Simulation summary

Within DFT (r2SCAN), a Se_S^× center in tetragonal Cd2HgS2Se (space group I-4m2) (vs. pure elements, 30 atoms/cell) is found to have a formation energy of 0.02 eV.
chalcopyrite copper indium telluride was studied in hybrid DFT (HSE06), where its ΔEf equals -0.43 eV per atom. In the lab, it shows a formation enthalpy of -107.1 kJ/mol.
Within DFT (PBEsol), trigonal thallium nitrite (TlNO2) (space group P3_121) is found to have a cell volume per atom of 16.0 Å3/atom.
orthorhombic ScAgZrS4 (space group Imma) was studied in DFT (r2SCAN), where its hole effective mass (harmonic mean over directions) equals 0.412 m_0.
The (001) surface of RuPS (space group P21/c) (8.1 Å film) was studied in DFT (r2SCAN) (remark: doubtful: it includes the strain energy of another functional's geometry), where its surface energy γ equals 1.00 J m-2.
A nanosheet of tetragonal thorium nitride iodide (ThNI) (space group P4/nmm) (N = 3 layers) was studied in r2SCAN+D3(BJ), where its E_vac − E_CBM equals 3.09 eV.
An In_Ca center in monoclinic CaCrF5 (space group C2/c) (1 out of 4) was studied in DFT (r2SCAN), where its calculated largest Eg near the Fermi energy equals 1.853 eV and its calculated occupied-unoccupied gap equals 0.000 eV.
A Ga_Te^× center in triclinic MgGaAlSe3Te (space group P1) (simulation box of 35 atoms) was studied in optB88-vdW (remark: doubtful), where its calculated largest Eg near the Fermi energy equals 0.481 eV.